{"formula": "filled beta-Mn-type Mo3Pd2N(001) surface", "case": "10.2 Å film", "xc": "HSE03", "density of electronic states g(E) within roughly 0.2 eV on either side of the Fermi level [states/eV per atom]": 0.501}
{"formula": "Ir2Rh", "case": "(001) film, about 11 Å thick", "xc": "HSEsol", "density of electronic states g(E) within roughly 0.2 eV on either side of the Fermi level [states/eV per atom]": 0.873}
{"formula": "K3WS4", "sg": "I-43m", "case": "(001) surface, 7.6 Å film", "xc": "DFT (PBEsol)", "remark": "doubtful", "density of electronic states g(E) within roughly 0.2 eV on either side of the Fermi level [states/eV per atom]": 0.673}
{"formula": "L12 FePd3(311) surface", "sg": "Pm-3m", "case": "5.8 Å film", "xc": "HSE03", "remark": "doubtful: the cells may be in different spin or electronic states, so their differences needn't come from the stated change", "density of electronic states g(E) within roughly 0.2 eV on either side of the Fermi level [states/eV per atom]": 0.442, "spin polarisation near the Fermi level [%]": -37.48, "largest atomic spin magnetic moment [μB]": 3.873}
{"formula": "rhombohedral Ni2CuAl4", "sg": "R3m", "xc": "r²SCAN+rVV10", "density of electronic states g(E) within roughly 0.2 eV on either side of the Fermi level [states/eV per atom]": 0.421}
{"formula": "Nb2Rh", "sg": "I4/mcm", "case": "(101) surface, 4.0 Å film", "xc": "DFT (PBEsol)", "density of electronic states g(E) within roughly 0.2 eV on either side of the Fermi level [states/eV per atom]": 1.192}
{"formula": "Mn5Ni", "sg": "P-62m", "case": "(10-10) surface, 3.7 Å film", "xc": "DFT (PBEsol)", "density of electronic states g(E) within roughly 0.2 eV on either side of the Fermi level [states/eV per atom]": 1.699}
{"formula": "rhombohedral Sc2PBi(11-20) surface", "sg": "R3m", "case": "7.4 Å film", "xc": "DFT (LDA)", "density of electronic states g(E) within roughly 0.2 eV on either side of the Fermi level [states/eV per atom]": 0.639}
{"formula": "orthorhombic Ni3Al(100) surface", "sg": "Pmmn", "case": "8.1 Å film", "xc": "WC", "density of electronic states g(E) within roughly 0.2 eV on either side of the Fermi level [states/eV per atom]": 1.362}
{"formula": "orthorhombic Hf2ZrTiN2(010) surface", "sg": "Amm2", "case": "15.0 Å film", "xc": "DFT (PBEsol)", "density of electronic states g(E) within roughly 0.2 eV on either side of the Fermi level [states/eV per atom]": 0.708}
{"formula": "rhombohedral Sc4AgCu2Ga(10-10) surface", "sg": "R-3m", "case": "5.4 Å film", "xc": "hybrid DFT (HSE06)", "density of electronic states g(E) within roughly 0.2 eV on either side of the Fermi level [states/eV per atom]": 0.563}
{"formula": "tetragonal FeNi5(110) surface", "sg": "P4/mmm", "case": "6.9 Å film", "xc": "DFT (r2SCAN)", "density of electronic states g(E) within roughly 0.2 eV on either side of the Fermi level [states/eV per atom]": 1.060, "spin polarisation near the Fermi level [%]": -70.36, "largest atomic spin magnetic moment [μB]": 3.326}
{"formula": "rhombohedral Zr6InC", "sg": "R-3", "xc": "r²SCAN+SOC", "density of electronic states g(E) within roughly 0.2 eV on either side of the Fermi level [states/eV per atom]": 0.903}
{"formula": "MoNi5", "sg": "Cmmm", "xc": "hybrid DFT (HSE06)", "density of electronic states g(E) within roughly 0.2 eV on either side of the Fermi level [states/eV per atom]": 0.461}
{"formula": "Y3IrNi2Al3", "sg": "P-62m", "case": "(10-10) surface, 12.1 Å film", "xc": "BLYP", "density of electronic states g(E) within roughly 0.2 eV on either side of the Fermi level [states/eV per atom]": 0.841}
{"formula": "cubic YPdNiIn", "sg": "F-43m", "xc": "optB86b-vdW", "density of electronic states g(E) within roughly 0.2 eV on either side of the Fermi level [states/eV per atom]": 0.600, "mean Fermi velocity ⟨v_F⟩ [10⁵ m/s]": 5.531}